DFT results

P-3m1 CaCd2P2(10-11) on I4/mcm SrS2(100)
functional: r2SCAN+rVV10
separation work: 0.62 J m-2
shortest nearest-neighbor distance across the interface: 2.54 Å
interface dipole (ID): 0.07 eV

orthorhombic Si$_2$CN$_4$(100)/cubic NiAl(110) interface
functional: r2SCAN+rVV10
remark: this method missed its lab check
film's through-thickness static dielectric constant κ: 5.12